Simulation summary

* hydroxylated m-HfO2(-111) with terminal and bridging OH coverages of 2.3 and 2.3 nm⁻², O atom (bonded to C; accepting an H bond from O; one of 2 alike) of intact adsorbed W(CO)6, 0.76 nm⁻² coverage: PBEsol ΔSCF on r²SCAN+rVV10 geometries (remark: its lab check passed, but had no case like this; a bond of the surface opens) O 1s XPS peak position on a binding-energy scale zeroed at the adsorbate-free surface's vacuum level and calibrated with one measured line 538.27 eV, O 1s chemical shift referenced to the substrate's own O 1s line 2.93 eV
* clean (0001)-oriented α-Al2O3 surface, surface O atom (bonded to 3 Al, and to Ga of the adsorbate; 0.1 Å above the adsorbate-free surface's top heavy atom; one of 2 alike) beside reacted GaEt3 (split into C4H10Ga (on Al and O) and C2H5 (on Al)), 0.73 nm⁻² coverage: HSE06 ΔSCF on r²SCAN+rVV10 geometries (remark: its lab check passed, but had no case like this; other products may be lower) O 1s XPS peak position on a binding-energy scale zeroed at the adsorbate-free surface's vacuum level and calibrated with one measured line 536.00 eV, O 1s chemical shift referenced to the substrate's own O 1s line 0.76 eV
* Ru(0001)-p(2×2)-O (θ = 1/4, hcp sites), O atom (in C8H10O2Ru; bonded to C, and to Ru of the surface; one of 2 alike) of the adsorbed product of the step Ru(dmbd)(CO)3 → Ru(dmbd)(CO)2* + CO* (dmbd = 2,3-dimethylbutadiene), 0.99 nm⁻² coverage: RPBE ΔSCF on r²SCAN+rVV10 geometries (remark: its lab check passed, but had no case like this; the product may have lower forms) O 1s core-electron binding energy (CEBE) from E_F on a scale anchored to one measured line 531.03 eV
* hydroxylated α-cristobalite SiO2(101) (single silanols, 4.9 OH/nm²), surface O atom (bonded to H and Si, and to Hf of the adsorbate; level with the adsorbate-free surface's top heavy atom) beside the adsorbed product of the step O-Hf(NEt2)3* → O-Hf(NHEt)(NEt2)2* + CH2=CH2 (earlier: Hf(NEt2)4 binds at O-H and loses NEt2 as HNEt2), 0.61 nm⁻² coverage: PBEsol ΔSCF on r²SCAN+rVV10 geometries (remark: its lab check passed, but had no case like this; the product may have lower forms) O 1s XPS peak position on a binding-energy scale zeroed at the adsorbate-free surface's vacuum level and calibrated with one measured line 538.69 eV, O 1s chemical shift referenced to the substrate's own O 1s line 0.75 eV